Simulation summary

With LDA, we obtain for an atomically thin sheet of ZrSSe a hole conductivity effective mass (directional harmonic mean) of 0.187 m_e and an in-plane ⟨Y$_{2D}$⟩ of 70.99 N/m.
Calculations on K$_2$TaSbO$_6$ in P4/mmm, tetragonal with PBEsol (remark: doubtful) yield a hole conductivity effective mass (directional harmonic mean) of 1.198 m_e.
With LDA, we obtain for Li$_7$TaAs$_4$ in C2/c, monoclinic a hole conductivity effective mass (directional harmonic mean) of 0.958 m_e.
Calculations on matlockite (PbFCl) in P4/nmm (at 6 GPa) with GLLB-SC yield a hole conductivity effective mass (directional harmonic mean) of 0.841 m_e.
With rVV10, we obtain for Mo$_4$SSe$_4$Te$_3$ in Pm, monoclinic a hole conductivity effective mass (directional harmonic mean) of 1.155 m_e.
Calculations on Pb$_3$Zr$_2$TiO$_9$ in Amm2, orthorhombic ((100)-plane biaxial strain: -4.5%, cell clamped out of plane) with PBE (remark: doubtful) yield a hole conductivity effective mass (directional harmonic mean) of 0.619 m_e.
With PBE+D3(BJ), we obtain for ordered MoSe$_{0.5}$Te$_{1.5}$ in P3m1, trigonal (+0.75% (0001) biaxial strain) a hole conductivity effective mass (directional harmonic mean) of 1.366 m_e, an elastic strain energy of 1.264 meV/atom and a mean in-plane stress σ$_∥$ (positive = tensile) of 1.255 GPa.
With LAK, we obtain for ordered Sn$_{0.25}$Si$_{0.75}$O$_2$ in C2, monoclinic (lattice parameters set to GeSi$_3$O$_8$ values) (remark: doubtful) a hole conductivity effective mass (directional harmonic mean) of 3.760 m_e.
With PBEsol, we obtain for Sn$_2$GeSiO$_8$ in Cmmm, orthorhombic (uniaxial strain ∥ [010]: -2%) a hole conductivity effective mass (directional harmonic mean) of 1.319 m_e, an elastic strain energy of 6.323 meV/atom and a tension-positive uniaxial stress of -9.533 GPa.
Calculations on MgCaO$_2$ in R$\bar{3}$m, rhombohedral with WC yield a hole conductivity effective mass (directional harmonic mean) of 0.877 m_e.
With WC, we obtain for SnTiN$_2$Cl$_2$ in Pmm2, orthorhombic (remark: doubtful) a hole conductivity effective mass (directional harmonic mean) of 0.577 m_e.
With PBE, we obtain for Cd2HfZrO6 in I4/m (remark: doubtful) a hole conductivity effective mass (directional harmonic mean) of 2.623 m_e.
With PBEsol, we obtain for BaSrHf2O6 in R3m (remark: doubtful) a hole conductivity effective mass (directional harmonic mean) of 1.205 m_e.
Calculations on ordered Sn$_{0.125}$Si$_{0.875}$C in P3m1, trigonal with r2SCAN yield a hole conductivity effective mass (directional harmonic mean) of 0.609 m_e.
Calculations on PbHfO3 in I4/m (+3% biaxial strain in the (001) plane) with PBEsol yield a hole conductivity effective mass (directional harmonic mean) of 1.130 m_e, an elastic strain energy of 3.973 meV/atom and a mean in-plane stress σ$_∥$ (positive = tensile) of 1.474 GPa.
Calculations on ScY$_2$InO$_6$ in R3, rhombohedral with PBE (remark: doubtful) yield a hole conductivity effective mass (directional harmonic mean) of 2.995 m_e.